DFT results

isolated Ru adatom on a pseudomorphic Ti monolayer on Ta(110)
functional: DFT (PBEsol)
remark: not checked against measurements; the program warned about an electronic state; the added element's arrangement is assumed
lowest-barrier direction's hop activation energy: 0.331 eV

single adsorbed Ru atom on Ru(0001) surface-alloyed with Au to 25% of the top layer
functional: RPBE
remark: not checked against measurements; the added element's arrangement is assumed
lowest-barrier direction's hop activation energy: 1.521 eV

single Cu adatom on θ-TaN(0001), with a full layer of NH in the places of the next N
functional: r²SCAN+rVV10
remark: this method missed its lab check on barriers; the program warned about an electronic state; the slab's magnetism may be an artefact; an idealized termination
lowest-barrier direction's hop activation energy: 0.464 eV

single Ir adatom on uncoated NiAl(110)
functional: rev-vdW-DF2
remark: the same calculation in r2SCAN+rVV10 missed its lab check on barriers
lowest-barrier direction's hop activation energy: 0.662 eV